{"formula": "Hg1 S1 Se1 Zn1", "sg": "P222_1, orthorhombic", "case": "tellurium-on-selenium substitution, Te doping level: 12.5%", "xc": "r2SCAN+rVV10", "calculated maximum bandgap in the neighbourhood of the Fermi energy [eV]": 0.533, "calculated E_LUMO − E_HOMO [eV]": 0.533}
{"formula": "Ni2 Pd9 Te1", "sg": "P4/mmm, tetragonal", "case": "neutral antisite tellurium on the palladium sublattice (site 4 of 4), cell size N_atoms = 24", "xc": "DFT-HSE06", "largest atomic spin magnetic moment [Bohr magnetons]": 1.562}
{"formula": "(1 1 0)-oriented Al2 Ba1 Pd1 Pt1 surface", "sg": "Cmme, orthorhombic", "case": "6.7 Å thin film", "xc": "DFT-PBEsol", "surface energy σ [J/m²]": 1.0}
{"formula": "Ag1 Pd2 W1", "sg": "P4/mmm, tetragonal", "xc": "PBEsol+DMFT", "max. long-lived d moment (PM state) [Bohr magnetons]": 0.000, "max. d-shell μ_inst [Bohr magnetons]": 0.755}
{"formula": "Al3 Ga4 Sb7", "sg": "R3, rhombohedral", "case": "neutral antimony vacancy (next to 3 Al and 1 Ga), vs. pure elements, 28 atoms/cell", "xc": "SCAN+rVV10", "remark": "doubtful: it includes the strain energy of another functional's geometry", "E_form [eV]": 3.7}
{"formula": "(1 1 0)-oriented In1 Ni1 Sc2 surface", "sg": "P4/mmm, tetragonal", "case": "4.5 Å thin film", "xc": "DFT-r2SCAN", "E_vac − E_F [eV]": 3.6}
{"formula": "(0 0 1)-oriented Cr2 Pt4 Rh3 surface", "sg": "C2/m, monoclinic", "case": "22.9 Å thin film", "xc": "DFT-PBEsol", "remark": "not the ground state", "DOS near E_F (about ±0.2 eV) [states/eV per atom]": 1.345, "electron spin polarization in an energy window around E_F [%]": 16.42, "largest atomic spin magnetic moment [Bohr magnetons]": 2.042}
{"formula": "At4 Ba4 Pb1", "sg": "C2/m, monoclinic", "xc": "DFT-HSE06", "lattice constant a [angstrom]": 17.33, "b-axis length [angstrom]": 5.180, "c lattice constant [angstrom]": 12.43, "ρ [g/cm3]": 5.452, "mean nearest-neighbour distance [angstrom]": 3.517, "conventional unit cell angle β [deg]": 119.4}
{"formula": "Ti4AlSb", "case": "(110) film, about 10 Å thick (on the ordered crystal's own axes)", "xc": "DFT-HSE06", "E_vac − E_F [eV]": 2.9}
{"formula": "(0 1 0)-oriented Rh3 Ta2 surface", "sg": "Fdd2, orthorhombic", "case": "6.6 Å thin film", "xc": "DFT-r2SCAN", "surface energy σ [J/m²]": 2.9}
{"formula": "Al7 Ca3 Mg2", "case": "slab cut parallel to the (100) plane, about 14 Å thick, orientation given in the ordered crystal's axes, with cadmium in place of the outermost aluminum", "xc": "DFT-r2SCAN", "remark": "doubtful: a label or description may not fit the structure that was computed", "DOS near E_F (about ±0.2 eV) [states/eV per atom]": 0.442}
{"formula": "RbKLi2Se2", "sg": "P4mm", "case": "neutral K vacancy, 48-atom cell, from the pure elements", "xc": "SCAN", "remark": "doubtful: it includes the strain energy of another functional's geometry", "E_form [eV]": 2.9}
{"formula": "(0 1 0)-oriented Ca2 Ge1 In2 Sr1 surface", "sg": "Cmcm, orthorhombic", "case": "5.8 Å thin film", "xc": "DFT-r2SCAN", "surface energy σ [J/m²]": 0.4}
{"formula": "magnesium orthovanadate", "sg": "Cmce, orthorhombic", "case": "hafnium-on-vanadium substitution, 1 of 4 replaced", "xc": "N12", "calculated maximum bandgap in the neighbourhood of the Fermi energy [eV]": 2.788, "calculated E_LUMO − E_HOMO [eV]": 0.000, "observed": "undoped Mg3V2O8 (Cmce): optical gap = 3.85 eV (fundamental absorption boundary, optical absorption)"}
{"formula": "Cu2Fe2Co2Sn3Ge", "sg": "Pmm2", "xc": "DFT-PBEsol", "DOS near E_F (about ±0.4 eV) [states/eV per atom]": 0.805, "electron spin polarization in an energy window around E_F [%]": -17.97, "isotropic shear modulus μ (Hill approximation) [GPa]": 72.13, "Young's modulus (Voigt–Reuss–Hill average) [GPa]": 184.5, "highest Γ-point phonon frequency of the simulation cell [cm^-1]": 301.8, "largest atomic spin magnetic moment [Bohr magnetons]": 1.469}
{"formula": "Al4 Ga5 In1 P6 Sb4", "sg": "C2, monoclinic", "xc": "N12-SX", "remark": "doubtful: it includes the strain energy of another functional's geometry", "In3Al2P3Sb2–Ga3Al2P3Sb2 mixing energy (Imm2 endmembers as reference) [meV atom⁻¹]": -0.006}